Computed values

Within r2SCAN meta-GGA, LiAcPt2Sn2 (space group P-3m1) is found to have a wavelength of the dip in reflectivity of 440 nm and a dip reflectivity R_dip of 37 %.
BaIrZn2Ge (space group P4/mmm) was studied in r2SCAN meta-GGA, where its wavelength of the dip in reflectivity equals 620 nm and its dip reflectivity R_dip equals 36 %.
Within r2SCAN meta-GGA, Sc3IrCu2 (space group P-3m1) is found to have a wavelength of the dip in reflectivity of 390 nm and a dip reflectivity R_dip of 32 %.
LaPdAg (space group Pnma) was studied in r2SCAN meta-GGA, where its wavelength of the dip in reflectivity equals 460 nm and its dip reflectivity R_dip equals 40 %.
Within r2SCAN meta-GGA, Sr2Mg4InGe3 (space group P-4m2) is found to have a wavelength of the dip in reflectivity of 630 nm and a dip reflectivity R_dip of 39 %.
Within r2SCAN meta-GGA, Sc2Rh3Ga2 (space group C2/m) is found to have a wavelength of the dip in reflectivity of 390 nm and a dip reflectivity R_dip of 39 %.
Within r2SCAN meta-GGA, Au6In2Ga (space group P-3m1) is found to have a wavelength of the dip in reflectivity of 540 nm and a dip reflectivity R_dip of 53 %.
Within r2SCAN meta-GGA, TiCo5 (space group Cmmm) is found to have a wavelength of the dip in reflectivity of 600 nm and a dip reflectivity R_dip of 58 %.
Within r2SCAN meta-GGA, yttrium dialuminide (space group P63/mmc) is found to have a wavelength of the dip in reflectivity of 740 nm and a dip reflectivity R_dip of 52 %.
Within r2SCAN meta-GGA, Fe2Rh (space group P-3m1) is found to have a wavelength of the dip in reflectivity of 510 nm and a dip reflectivity R_dip of 53 %.
Sr2Au3Ga4Si (space group P-4m2) was studied in r2SCAN meta-GGA, where its wavelength of the dip in reflectivity equals 420 nm and its dip reflectivity R_dip equals 49 %.
Within r2SCAN meta-GGA, MoMnRuAl (space group F-43m) is found to have a wavelength of the dip in reflectivity of 520 nm and a dip reflectivity R_dip of 52 %.
Within r2SCAN meta-GGA, Ba2AgGeSi2 (space group Fmmm) is found to have a wavelength of the dip in reflectivity of 460 nm and a dip reflectivity R_dip of 39 %.
Within r2SCAN meta-GGA, Y10Si3Sb3 (space group P-62m) is found to have a wavelength of the dip in reflectivity of 530 nm and a dip reflectivity R_dip of 38 %.
Within r2SCAN meta-GGA, ZrBi (space group Cmcm) is found to have a wavelength of the dip in reflectivity of 440 nm and a dip reflectivity R_dip of 45 %.
Ca2SiN2 (space group Cmce) was studied in r2SCAN meta-GGA, where its wavelength of the dip in reflectivity equals 670 nm and its dip reflectivity R_dip equals 15 %.